* amorphous mixed oxide of indium, gallium and zinc in the atomic proportions 1:4:1, O atom (bonded to 1 In, 2 Ga and 1 Zn; to 2 Ga and 1 Zn without the defect; 2.54 Å from the defect) at an O vacancy (charge 0; the missing O was bonded to 1 In and 2 Ga; nearest metals Ga at 1.3 Å, In at 1.9 Å, Ga at 2.0 Å, Zn at 3.3 Å and Ga at 3.4 Å): r2SCAN (remark: not checked against measurements; a learned potential made the glass; with the core hole its sign may differ) O 1s BE shift (initial state only) vs. mean O BE of the defect-free film 0.37 eV, initial-state contribution to the O 1s binding energy shift, referenced to the same atom with no defect present 0.39 eV
* Pd on Cu's site in amorphous Cu50Zr50, mean over sites: RPBE on r²SCAN geometries (remark: the same calculation in r2SCAN missed its lab check; a learned potential made the glass; some hops end in hardly any well; sites were chosen for an easy hop of the host's atom) excess activation energy of vacancy-mediated hopping over Cu's own (hop barrier difference less vacancy binding) -0.18 eV
* clean (2 × 1) Si(001) surface, band of the symmetric Si-Cl stretch of Cl bonded to Si (mixed with the Ge-Si stretch of Si bonded to three Cl and Ge; the higher in wavenumber of 2 such; one mode per cell) at the reacting site after the step SiHCl3(g) → SiCl3* + H* (at the two atoms of one dimer (bare Si and bare Ge)), 2.4 nm² supercell: rev-vdW-DF2 (remark: not checked against measurements; the product may have lower forms) surface-normal component of the infrared intensity per cell 24 km/mol
* a-InZnO (In:Zn = 5:1), O atom (bonded to 3 In and 1 Zn; 3.44 Å from the defect) at an O vacancy holding two H (charge 0; as two H on metals; the missing O was bonded to 3 In; nearest metals In at 2.0 Å, In at 2.3 Å, In at 2.5 Å, Zn at 2.9 Å and In at 3.4 Å): LAK on r²SCAN geometries (remark: such values missed their lab check; a learned potential made the glass) C_Q(¹⁷O) 2.41 MHz
* a free-standing (111) film of 10 cation layers cut from polar orthorhombic (Pca21) HfO2, polar axis c, with 1 × (F⁻ added on the positive face and O replaced by F on the negative face) per 45 Å² cell: r²SCAN+rVV10 (remark: not checked against measurements) mean bond distance from F to its 2 nearest-neighbor cations at the surface the polarization points away from 2.16 angstrom, average Bader charge of F bonded to 2 cations at the negative polar face -0.78 e, mean bond distance from O to its 2 nearest-neighbor cations at the surface the polarization points away from 1.99 angstrom, average Bader charge of O bonded to 2 cations at the negative polar face -1.26 e, mean bond distance from O to its 3 nearest-neighbor cations at the surface the polarization points away from 2.14 angstrom, average Bader charge of O bonded to 3 cations at the negative polar face -1.33 e
* interstitial H near the interface of SiO2 on GaN(1-100), 0.1 Å into the amorphous SiO2 from interface 1, bonded to 1 O at charge +1, bonded to 1 Si at charge -1: TASK (remark: one site in one model; a metastable level in HSE06; the H stays a proton, with its electrons on the stack's own atoms; its depth differs with its charge; the same calculation in HSE06 missed its lab check) +1/0 CTL relative to the GaN VBM 2.99 eV
* α-quartz GeO2 (P3_121), palladium in an interstitial position (Pd_i): r²SCAN with HSE06 band edges (remark: a lower state may be missing) maximum stable charge state 3 e
* cubic TiC (Fm-3m), helium in an interstitial position (He_i), lowest-energy site, He kicks out C and occupies its site, He coordinated by 6 Ti and 4 C, host C displaced off-lattice: r2SCAN He LVM energy (lowest of 3 modes, fixed host) 43 meV, second-lowest of the three local vibrational mode energies of He (host atoms fixed) 45 meV, vibrational quantum hν of He in a rigid host (stiffest of three modes) 67 meV
* non-crystalline InGaZnO4, Zn atom (neighbours O at 1.93, 1.96, 1.99 and 2.04 Å; nearest metal Ga at 2.97 Å; 2.04 Å from the defect) at an O vacancy (charge +2; the missing O was bonded to 1 In and 2 Zn; nearest metals Zn at 2.0 Å, In at 2.2 Å, Zn at 2.4 Å, Ga at 2.7 Å and Ga at 2.7 Å): r²SCAN ΔSCF (remark: not checked against measurements; a learned potential made the glass; without the cell's charged background, about 0.2 eV higher per unit of positive charge) Zn 2p core-level binding energy shift relative to the Zn average in the defect-free film 0.01 eV
* o-Hf0.5Zr0.5O2(100) on a-SiO2, O vacancy (charge -2; 5.9 Å into the orthorhombic Hf0.5Zr0.5O2 from the interface; nearest its centre are Zr at 1.8 Å, Zr at 2.0 Å and Hf at 2.1 Å) in a stack: PBEsol on HSE06 geometries (remark: atoms' shifts narrowly missed their lab check; one small model of the interface; the alloy is an ordered stand-in) initial-state shift in the 1s binding energy of one oxygen atom caused by the defect centered 2.8 Å away -0.31 eV, initial-state shift in the 1s binding energy of one oxygen atom caused by the defect centered 2.9 Å away -0.30 eV, initial-state shift in the 1s binding energy of one oxygen atom caused by the defect centered 3.0 Å away -0.15 eV, mean initial-state O 1s core-level shift (CLS) in binding energy due to the defect for 2 atoms at 3.1 Å from its centre (lower in value of 2 inequivalent sets there) -0.21 eV, change in O 1s binding energy on introducing the defect (initial-state model, single atom, higher in value of 2 kinds of site 3.1 Å from the defect centre) -0.14 eV, initial-state shift in the 4f binding energy of one hafnium atom caused by the defect centered 3.2 Å away -0.29 eV
* parallel bilayer of CdCl2 in AbC CaB stacking, stacking order: bottom → top, anions: uppercase: rev-vdW-DF2 (remark: not checked against measurements) ΔE relative to AbC AbC stacking 57.28 meV per unit cell, van der Waals gap (distance between facing atomic planes) 3.605 angstrom
* ordered Hf0.5Zr0.5O2 (Pc), fluorine at the oxygen position next to nitrogen at the oxygen position (F_O–N_O), polar orthorhombic phase, Hf and Zr in alternate (001) planes, charge -1, spin 1/2, on the O site with 1 Hf and 2 Zr at a mean 2.11 Å and the O site with 2 Hf and 2 Zr at a mean 2.19 Å, about C1 symmetry, nucleus: F with 2 Zr at 2.17 to 2.33 Å and 1 Hf at 2.25 Å, part of the defect, 2.17 Å from the atom with the most spin: PBEsol on HSE06 geometries Voronoi spin population of the atom 0.014 electrons
* amorphous Ga-Zn oxide (Ga:Zn = 1:2), O atom (bonded to 1 Ga and 2 Zn; 2.64 Å from the defect) at an O vacancy (charge 0; the missing O was bonded to 1 Ga and 3 Zn; nearest metals Ga at 1.4 Å, Zn at 1.6 Å, Zn at 2.2 Å, Zn at 2.3 Å and Zn at 3.2 Å): LAK on r²SCAN geometries (remark: such values missed their lab check; a learned potential made the glass) C_Q(¹⁷O) 4.62 MHz
* reaction Ni(acac)* + H* → Ni* + Hacac* on Al-terminated Ni2Al3(10-11), Hacac: acetylacetone (enol), acac: acetylacetonate: optB88-vdW//rev-vdW-DF2 (remark: the same calculation in rev-vdW-DF2 missed its lab check; the barrier may be far too high, as the path may not begin at the reactant's lowest pose; only an estimate, as no saddle converged) activation barrier from reactants adsorbed at infinite separation 2.11 eV
* Y2O3 (bixbyite), (111) surface, no adsorbates, ligand transfer O* + CCl4 → O-CCl3* + Cl*, which hands Cl to a top Y atom (originally bonded to 5 O), surface unit cell of 1.94 nm²: RPBE//r²SCAN+rVV10 (remark: not checked against measurements) reactant adsorption energy before reaction (negative means binding) 0.06 eV
* AlN(10-10) with one OH on each surface Al atom and one H on each surface N atom, intact adsorbed AlMe2Cl, surface coverage 1.08 nm⁻²: r²SCAN on r²SCAN+rVV10 geometries (remark: the surface is metastable, as it has a lower form) E_vac(with adsorbate) − E_vac(without adsorbate) 0.78 eV